Computed values

DD-r²SCAN gives C at the Al position (CAl) in wurtzite AlN [P63mc] (spin-polarized, total moment 1 μB at charge state -2 and 0 μB at charge state -3, not the lowest-energy structure but a metastable one at charge state -2) (remark: one charge is never the lowest (negative U); such values missed their lab check) an E_rel (q = -2, from the q = -3 geometry) of 1.04 eV, a S_HR in charge state -2, from the geometry of charge state -3 of 17, a ħΩ (charge -2, -2/-3 configuration coordinate) of 57 meV, an E_rel (q = -3, from the q = -2 geometry) of 1.11 eV, a S_HR in charge state -3, from the geometry of charge state -2 of 16 and a ħΩ (charge -3, -2/-3 configuration coordinate) of 64 meV.
G0W0@ωB97X-D3(BJ)//ωB97X-D3(BJ) predicts that gaseous MoO(acac)2 (name: bis(acetylacetonato)oxomolybdenum) (remark: not checked against measurements) has an electron binding energy of occupied level 31, numbered downward from the highest with degenerate levels taken together of 26.7 eV and an electron binding energy of occupied level 32, numbered downward from the highest with degenerate levels taken together of 31.4 eV.
r2SCAN meta-GGA predicts that an H atom (of a hydroxyl; nearest O at 0.967 and 2.56 Å; its O has Zn at 2.01 Å (which has 5 O), Ga at 2.16 Å (5 O), In at 2.31 Å (5 O)) at interstitial H (charge -1; as a hydroxyl; nearest metals Zn at 2.4 Å, In at 2.5 Å, In at 2.5 Å, Ga at 2.7 Å and Ga at 2.7 Å) in amorphous InGaZnO_x (In/Ga/Zn molar ratio 2/3/1) (remark: such values missed their lab check, which had only other elements; a learned potential made the glass; metals trap two of the electrons, and in HSE06 such forms are almost never as stable as charge +1) has a ²H quadrupole coupling constant C_Q of 0.291 MHz and a quadrupolar asymmetry parameter η_Q of 0.02.
RPBE//r²SCAN+rVV10 gives the etch step (*Ge)2(*GeH)Ge• + CF4(g) → (*Ge)2(*GeH)GeF + CF3(g) (the dangling bond taking F from CF4) on (100) germanium with a 2×1 dimer reconstruction and every dimer atom singly H-terminated (simulation cell of 1.28 nm²) (remark: not checked against measurements) an E_ads of the reactant (negative if bound) of 0.16 eV, a ΔE (separated reactants → separated products) of 0.63 eV, an E(adsorbed products) − E(separated reactants) of 0.84 eV and a desorption energy of the gas-phase product of -0.21 eV.
r²SCAN on HSE06 geometries gives Ga on Zr's site next to Nb on Zr's site in monoclinic ZrO2 [P21/c] (charge +1, spin 1/2, about C1 symmetry, nucleus: O with 3 Zr at 2.04 to 2.20 Å, 2.73 Å from the atom with the most spin) (remark: a lower, rearranged state exists) an integrated spin magnetization in the atom's Voronoi volume of 0.067 electrons.
HSE06 on r²SCAN+rVV10 geometries gives Ga-doped antipolar orthorhombic Pbca Hf0.5Zr0.5O2 with 12.5% Ga on the cation sites and 3.12% charge-compensating O vacancies on the O sites (epitaxial constraint: polar phase (001), biaxial strain 0%, orientation of lowest energy for this phase, 1 SQS, Hf14Zr14Ga4O62) (remark: not checked against measurements) a theoretical band gap (counting any defect levels) of 5.46 eV.
LAK on r²SCAN geometries predicts that the O atom (of those within 4 Å) whose 1s level changes most at an O vacancy holding one H (charge +1) in amorphous InGaZnO_x (In/Ga/Zn molar ratio 4/1/1) (remark: such values missed their lab check; a learned potential made the glass; some sites include a lasting rearrangement of the glass) has a ¹⁷O C_Q magnitude (mean of the 3 sites with 3 In and 1 Zn neighbors) of 1.98 MHz and an average absolute quadrupolar coupling constant C_Q of O-17, 4 sites bonded to 4 In of 1.96 MHz.
HSE06 hybrid DFT predicts that Re on Y's site in YAG (Y3Al5O12) [Ia-3d] has a ZPL position for electron capture by a center of charge +2 of 3.72 eV, a relaxation energy for electron capture in charge state +2 of 0.88 eV, an average phonon energy for electron capture in charge state +2 of 81 meV, a S (Huang–Rhys, lower bound) for e⁻ capture at q = +2 of 10.9, a classical barrier for nonradiative electron capture in the +2 charge state of 2.28 eV and a PL band maximum ħω_max for radiative capture of a CBM electron in charge state +2 of 2.84 eV.
r2SCAN meta-GGA gives C substituting for Si at the coincidence interface of tetragonal MoSi2(110) with N-terminated TiN(111) (one solute atom per 0.71 nm², matched at 4:9 surface cells, rotated by 0.1°, TiN strained by 0.9% and 0.6%) (remark: not checked against measurements; an idealized interface, with no sites tried inside the TiN) an E_seg,min (from a substitutional site in bulk MoSi2, negative if bound) of -1.97 eV.
rev-vdW-DF2//r²SCAN+rVV10 gives the reaction N(g) → N(surface) on reconstructed clean C54-TiSi2(001) after adsorption of 3.8 N per nm² (surface area of 1.57 nm² per cell) (remark: not checked against measurements; a rebuilt layer, which a real surface needn't reach) a mean energy of reaction for building up this coverage from zero of -6.71 eV.
r2SCAN meta-GGA predicts that Os migration by the interstitial mechanism in NiSi [Pnma] (axes b < a < c) (remark: not checked against measurements) has an E_m along [010] of 3.31 eV, an upper limit of the migration energy within the (001) plane of 3.76 eV, an upper bound on the barrier to 3D long-range migration, E_m of 3.87 eV, a formation energy of the highest transition state for Os migration, referenced to bulk Os of 4.40 eV, an energy of the true interstitial relative to the lowest-energy configuration, in which it occupies a host site of 2.51 eV and a migration barrier for purely interstitial diffusion, without occupying a host lattice site of 1.73 eV.
r²SCAN ΔSCF on r²SCAN+rVV10 geometries gives an O atom (bonded to H and O, and to Zn of the surface; donating an H bond to O; one of 2 alike) of intact adsorbed H2O2 on hydroxylated (0001) slab of wurtzite ZnO (bridging OH: 5.6 nm⁻²) (coverage 0.92 × 10¹⁴ cm⁻²) (remark: the slab has an unscreened polarization field; the slab's own field lowers the top's lines by roughly 0.2 eV against the substrate's; at best metastable, as a reacted form is lower; a bond of the surface opens; less sure, as electrons probably drifted into a level that the hole pulls down) a BE(O 1s) relative to E_vac of the surface prior to adsorption (single-line experimental calibration) of 535.81 eV and a XPS chemical shift of O 1s from the substrate component of 2.53 eV.